B1WC predicts that TlInCl4Br2 (space group No. 1) (remark: doubtful: it includes the strain energy of another functional's geometry) has a formation energy referenced to the Cm phases of TlCl2Br and InCl2Br of -0.141 meV atom⁻¹.